orthorhombic Ag₂ZnSnTe₂S₂ (space group Fmm2, #42) was studied in HSEsol, where its mean atomic volume equals 26.4 Å³ per atom.

Within r2SCAN+rVV10, hexagonal Ti₆Ru₆GeAsP₄ (space group P6̄2m, #189) is found to have a mean atomic volume of 14.1 Å³ per atom.